Simulation summary

Formula	Symmetry	Functional	Result
tetragonal IrMn<sub>2</sub>Ge	No. 123	DFT (LDA)	net magnetization μ₀M with unconstrained spin directions 0.51 T; stabilization energy of the lowest collinear or noncollinear state relative to the ferromagnet 58 meV per magnetic atom
SrCaMn2O2S2	P3m1	DFT (r2SCAN)	net magnetization μ₀M with unconstrained spin directions 0.00 T; net magnetisation per magnetic atom with non-collinear spins allowed 0.00 Bohr magnetons